{"formula": "baddeleyite-type hafnium oxide", "case": "Hf-site Mn (Mn_Hf), charge 0, spin 3/2, about C1 symmetry, nucleus: Hf with 7 O at 2.05 to 2.27 Å, 3.29 Å from the atom with the most spin", "xc": "HSE06 hybrid DFT", "spin density integrated over the atom's Voronoi cell [electrons]": 0.004, "d contribution to the site's PAW-sphere spin magnetisation [electrons]": 0.003}
{"formula": "Si2N2O", "sg": "Cmc21", "case": "vacancy of O next to interstitial H, charge -2, spin 1/2, about C1 symmetry, nucleus: Si with 1 O at 1.65 Å and 3 N at 1.69 to 1.76 Å, 3.4 Å from the atom with the most spin", "xc": "PBEsol on HSE06 geometries", "spin density integrated over the atom's Voronoi cell [electrons]": 0.008}
{"formula": "silicon (Si)", "case": "Zn substitutional (Zn_Si), charge 0, spin 1, about C3v symmetry, nucleus: Si with 1 Zn at 2.34 Å and 3 Si at 2.34 Å, 2.34 Å from the atom with the most spin", "xc": "DD-PBE0 on HSE06 geometries", "remark": "the ground state is unsure; sensitive to the k-mesh", "spin density integrated over the atom's Voronoi cell [electrons]": 0.015}
{"formula": "quartz (silica)", "sg": "P3221", "case": "P–F defect pair (P_Si–F_i), charge +1, spin 1/2, about C1 symmetry, nucleus: P with 4 O at 1.51 to 1.53 Å, part of the defect, 6.15 Å from the atom with the most spin", "xc": "r²SCAN on HSE06 geometries", "remark": "HSE06, which gave the structure, may spread the hole too far", "spin density integrated over the atom's Voronoi cell [electrons]": 0.000}
{"formula": "aluminum nitride (AlN)", "case": "N-site As (As_N), charge +1, spin 1/2, about C3v symmetry, nucleus: Al with 4 N at 1.86 to 1.93 Å, 4.77 Å from the atom with the most spin, mean of 3 alike", "xc": "PBEsol on HSE06 geometries", "spin density integrated over the atom's Voronoi cell [electrons]": 0.007}
{"formula": "monoclinic HZO (HfZrO4)", "sg": "Pc", "case": "O-site N (N_O), polar orthorhombic phase, Hf and Zr in alternate (001) planes, charge +2, spin 1/2, on the O site with 2 Hf and 1 Zr at a mean 2.11 Å, about C1 symmetry, nucleus: Hf with 6 O at 1.99 to 2.29 Å and 1 N at 2.10 Å, 2.1 Å from the atom with the most spin", "xc": "DD-PBE0 on HSE06 geometries", "spin density integrated over the atom's Voronoi cell [electrons]": 0.001}
{"formula": "zircon-type hafnium silicate", "case": "Si-site P (P_Si), charge 0, spin 1/2, about C2 symmetry, nucleus: Hf with 8 O at 2.11 to 2.28 Å, 3.72 Å from the atom with the most spin, mean of 2 alike", "xc": "DD-PBE0 on HSE06 geometries", "remark": "this charge is never the stable one", "spin density integrated over the atom's Voronoi cell [electrons]": 0.004}
{"formula": "gallium phosphide (GaP)", "case": "Ga vacancy defect (Vac_Ga), charge -1, spin 1, about C3v symmetry, nucleus: Ga with 4 P at 2.34 to 2.37 Å, 2.34 Å from the atom with the most spin, mean of 3 alike", "xc": "r²SCAN on HSE06 geometries", "spin density integrated over the atom's Voronoi cell [electrons]": 0.004}
{"formula": "beta-Ga2O3", "sg": "C2/m", "case": "Cu on Ga's site, charge +1, spin 3/2, on the Ga site with 6 O at a mean 2.00 Å, about Cs symmetry, nucleus: Cu with 6 O at 1.94 to 2.03 Å, part of the defect and with the most spin", "xc": "r²SCAN on HSE06 geometries", "spin density integrated over the atom's Voronoi cell [electrons]": 1.024}
{"formula": "α-Al2O3", "sg": "R-3c", "case": "interstitial Fe, charge +3, spin 1/2, about Ci symmetry, nucleus: Fe with 6 O at 1.88 to 1.89 Å and 2 Al at 2.27 Å, part of the defect and with the most spin", "xc": "PBEsol on HSE06 geometries", "spin density integrated over the atom's Voronoi cell [electrons]": 0.891}
{"formula": "bixbyite indium oxide", "case": "In-site Fe (Fe_In), charge 0, spin 5/2, on the In site with 6 O at a mean 2.19 Å, about C2 symmetry, nucleus: Fe with 6 O at 2.02 to 2.16 Å, part of the defect and with the most spin", "xc": "r²SCAN on HSE06 geometries", "spin density integrated over the atom's Voronoi cell [electrons]": 4.198}
{"formula": "4H-silicon carbide", "case": "Ni interstitial defect (Ni_i), 4H polytype, charge +2, spin 1, about C3v symmetry, nucleus: Si with 4 C at 1.87 to 1.93 Å, 3.78 Å from the atom with the most spin, mean of 3 alike", "xc": "HSE06 hybrid DFT", "spin density integrated over the atom's Voronoi cell [electrons]": 0.011, "spin-up minus spin-down s occupation in the atom's PAW sphere [electrons]": 0.001, "p-projected spin magnetization within the atom's PAW sphere [electrons]": 0.004, "d contribution to the site's PAW-sphere spin magnetisation [electrons]": 0.002}
{"formula": "m-zirconia", "case": "F–vacancy defect pair (F_O–Vac_O), charge 0, spin 1/2, on the O site with 4 Zr at a mean 2.21 Å and the O site with 3 Zr at a mean 2.09 Å, about C1 symmetry, nucleus: Zr with 7 O at 2.04 to 2.29 Å, 5.81 Å from the atom with the most spin", "xc": "HSE06 hybrid DFT", "spin density integrated over the atom's Voronoi cell [electrons]": 0.007, "spin-up minus spin-down s occupation in the atom's PAW sphere [electrons]": 0.002, "d contribution to the site's PAW-sphere spin magnetisation [electrons]": 0.006}
{"formula": "C-type yttrium oxide", "case": "Y vacancy defect (Vac_Y), charge 0, spin 1/2, on the Y site with 6 O at a mean 2.28 Å, about C2 symmetry, nucleus: Y with 6 O at 2.23 to 2.35 Å, 5.02 Å from the atom with the most spin, mean of 2 alike", "xc": "HSE06 hybrid DFT", "spin density integrated over the atom's Voronoi cell [electrons]": 0.001, "p-projected spin magnetization within the atom's PAW sphere [electrons]": 0.001}
{"formula": "indium phosphide (InP)", "case": "indium–phosphorus divacancy (Vac_In–Vac_P), charge +1, spin 1/2, about Cs symmetry, nucleus: In with 4 P at 2.53 to 2.58 Å, 2.55 Å from the atom with the most spin, mean of 2 alike", "xc": "HSE06 hybrid DFT", "spin density integrated over the atom's Voronoi cell [electrons]": 0.006, "spin-up minus spin-down s occupation in the atom's PAW sphere [electrons]": -0.004, "p-projected spin magnetization within the atom's PAW sphere [electrons]": -0.001, "d contribution to the site's PAW-sphere spin magnetisation [electrons]": 0.010}
{"formula": "monoclinic IGZO (InGaZnO4)", "sg": "P2/m", "case": "Al–Zn defect pair (Al_Ga–Zn_Ga), Ga and Zn ordered in rows, charge 0, spin 1/2, about Cs symmetry, nucleus: In with 6 O at 2.15 to 2.23 Å, 4.42 Å from the atom with the most spin, mean of 2 alike", "xc": "DD-PBE0 on HSE06 geometries", "spin density integrated over the atom's Voronoi cell [electrons]": 0.000}